First-principles data

At the r2SCANh level, GeInO7ScSi in P1, #1 ((001)-plane biaxial strain: +2.4%, cell clamped out of plane) shows a theoretical smallest direct gap of 4.566 eV.
Experimentally, unstrained GaN (P63mc) has a band gap of 3.3 eV (298 K). According to GW (G₀W₀@PBE), hexagonal gallium mononitride (-3% (11-20) biaxial strain) has a theoretical smallest direct gap of 2.954 eV.
At the HSE06 level, a two-dimensional structure of stannous selenide (SnSe) (with the lattice vectors of GeSe) shows a theoretical smallest direct gap of 1.745 eV.
At the PBE level, O3SnZr in Pm-3m, #221 shows a theoretical smallest direct gap of 1.781 eV.
According to LDA, B6N5Sb in R32 has a theoretical smallest direct gap of 0.856 eV.
According to HSE06@PBE, HfZr2SiO8 in Pmmm has a theoretical smallest direct gap of 3.564 eV.
According to mBJ, CoHf4Ir3Sb4 in P-43m, #215 (+3% [111] uniaxial strain, lateral dimensions fixed) has a theoretical smallest direct gap of 1.125 eV.
According to GW (G₀W₀@PBE), C2GeSi in P3m1, #156 has a theoretical smallest direct gap of 3.988 eV.